DFT results

Within r2SCAN ΔSCF, the (Zr_Al–Zr_Al) defect complex in AlN (aluminum nitride) (charge -2, atom: Zr with 5 N at 2.14 to 2.73 Å and 1 Zr at 2.74 Å, part of the defect) (remark: such values missed their lab check, which had only other elements) is found to have a Zr 3d BE shift due to initial-state effects, relative to the Zr-on-Al defect at q = +1 of -3.78 eV.